When a free-standing Hf0.5Zr0.5O2 slab (parent phase: polar orthorhombic Pca21, orientation: (001), cation layers: 6) (polar axis c, Hf and Zr in alternate planes, with 1 × (3 O replaced by 2 N) on each face per 26 Å² cell, faces named by its polarization as cut) is calculated with one-shot HSE06 on r2SCAN+rVV10 orbitals and geometries (remark: not checked against measurements; the film left that phase as it relaxed, and what it became depends on the search; the k-mesh can miss a band edge), the ionization energy (IE) at the face with negative polarization charge is 6.03 eV, the electron affinity of the positive polar surface is 3.70 eV, the electron affinity E_vac − E_C on the side with negative bound polarization charge is 2.25 eV and the calculated band gap (counting any surface states) is 3.78 eV.
When a free-standing ZrO2 slab (parent phase: polar orthorhombic Pca21, orientation: (101), cation layers: 8) (c-axis polarization, 1 HF added to each side of the slab, in-plane cell area 37 Å²) is calculated with r2SCAN+rVV10 (remark: the same calculation in HSE06 missed its lab check; it may have no barrier to the lower form; sensitive to the arrangement of H; only metastable; the k-mesh can miss a band edge), the depth of the bulk valence band maximum below the vacuum level of the positive polar face is 6.74 eV and the ionisation energy from the bulk band edge (polarisation's negative face) is 8.69 eV.
When a free-standing ZrO2 slab (parent phase: polar orthorhombic Pca21, orientation: (111), cation layers: 6) (P along c, +P face capped with 1 OH⁻ and −P face with 1 H⁺, 2 La substituting Zr plus 1 O vacancy per 46 Å² cell, dopants in the top cation layer of the −P face) is calculated with one-shot HSE06 on r2SCAN+rVV10 orbitals and geometries (remark: not checked against measurements; includes a lasting rearrangement of the host; sensitive to the arrangement of H; the k-mesh can miss a band edge), the ionization energy at the positive polar face is 7.29 eV, the ionization energy (IE) at the face with negative polarization charge is 6.26 eV, the electron affinity of the positive polar surface is 2.04 eV, the electron affinity E_vac − E_C on the side with negative bound polarization charge is 1.01 eV and the calculated band gap (counting any surface states) is 5.26 eV.
We ran one-shot HSE06 on r2SCAN+rVV10 orbitals and geometries on an unsupported orthorhombic GeO2(110) film (α-PbO2 type, Pbcn, 4 cation layers) (planes indexed using lattice constants 4.3, 5.3, 4.8 Å, after adsorption of 2 H2O on each face of the 33 Å² cell) (remark: this method missed its lab check; sensitive to the arrangement of H; the k-mesh can miss a band edge) and found that its mean bulk-based ionization potential (IP) of the top and bottom surfaces is 8.61 eV.
When a free-standing rutile (P42/mnm) SnO2(110) slab with 4 cation layers (p(2×1), 1 × (3 O → 2 N) per face per 43 Å² cell) is calculated with one-shot HSE06 on r2SCAN+rVV10 orbitals and geometries (remark: this method missed its lab check; the k-mesh can miss a band edge), the mean bulk-based ionization potential (IP) of the top and bottom surfaces is 8.66 eV.
We ran r2SCAN+rVV10 on a free-standing HfO2 slab (parent phase: polar orthorhombic Pca21, orientation: (100), cation layers: 6) (1×2 surface cell, polar axis c, bare, 1 La and 1 F replacing Hf and O respectively per 51 Å² cell, dopants one cation layer beneath the surface) (remark: not checked against measurements; the k-mesh can miss a band edge) and found that its ionization energy of the surface near the dopants is 7.35 eV, its E_vac − E_VBM at the far surface is 7.67 eV, its electron affinity of the surface near the dopants is 3.20 eV, its depth of the conduction band minimum below the vacuum level of the far face is 3.52 eV and its calculated band gap (counting any surface states) is 4.15 eV.
When an isolated TiO2(101) slab of 6 cation layers cleaved from bulk anatase (I41/amd) (2×1 cell, bare, 1 La on Ti sites and 1 F on O sites per 39 Å² cell, dopants in the second cation layer) is calculated with r2SCAN+rVV10 (remark: not checked against measurements; the k-mesh can miss a band edge), the ionization energy of the surface near the dopants is 7.02 eV, the E_vac − E_VBM at the far surface is 7.67 eV, the electron affinity of the surface near the dopants is 4.52 eV, the depth of the conduction band minimum below the vacuum level of the far face is 5.17 eV and the calculated band gap (counting any surface states) is 2.50 eV.
We ran r2SCAN+rVV10 on the free-standing (110) film of zinc blende GaN (F-43m) that is 10 cation layers thick (indices based on a 4.5 × 4.5 × 4.5 Å unit cell, 2×2 supercell, coverage of 6 H2O per 57 Å² on each side) (remark: the same calculation in HSE06 missed its lab check; some molecules are loosely bound and turn easily; sensitive to the arrangement of H; the k-mesh can miss a band edge) and found that its mean bulk-based ionization potential (IP) of the top and bottom surfaces is 5.20 eV.